Computed values

RPBE//r2SCAN+rVV10 run on a-SiO2 surface with OH coverage of 4.1 nm⁻², etch step (*O)3SiF + CH2F2(g) → (*O)2SiF2 + *OCH2F (CH2F2 breaking the Si-O back bond), at the Si that starts bonded to F at 1.58, O at 1.60, O at 1.61 and O at 1.63 Å, whose 1.63 Å bond breaks, 1.45 nm² cell (remark: r2SCAN+rVV10 missed its lab check on barriers; a lower path may exist; one patch of a glass that a learned potential made; one site of one small amorphous model; the reference surface relaxed to a lower form; the surface is metastable, as it has a lower form) finished: E(TS) − E(adsorbed reactants) = 2.80 eV, ΔE‡ measured from the separated reactants = 2.89 eV, reverse barrier = 3.78 eV, overall activation barrier ΔE‡ (largest uphill difference between any state and a subsequent one) = 2.89 eV